Mg2Cd3Se5 (space group #119), -0.5% (001) biaxial strain / DFT (PBEsol) (remark: without LO-TO splitting) / highest-frequency Γ mode without LO–TO splitting: 313 1/cm
HgZn3S4 (space group #8), at a pressure of 2 GPa / r2SCAN meta-GGA / lowest optical phonon frequency at Γ (imaginary shown as negative): 27.26 1/cm
La2Cl3I3 (space group #174) / DFT-LDA / average electron effective mass: 1.52 m_e
CsTlTeSe4 (space group #8) / HSE06 hybrid DFT / computed bandgap energy: 1.52 eV
Sc2CS (space group #166) / DFT (PBEsol) / enthalpy of formation: -1.42 eV per atom
Ti6Al2As (space group #189) / DFT (PBEsol) (remark: without LO-TO splitting) / highest-frequency Γ mode without LO–TO splitting: 379 1/cm
BaCdPt2Ga (space group #119) / r²SCAN+D3(BJ)-ATM / DOS within ~0.2 eV of EF: 0.458 states/eV per atom
BaCuSi2 (space group R-3m) / r2SCAN meta-GGA / enthalpy of formation: -0.29 eV per atom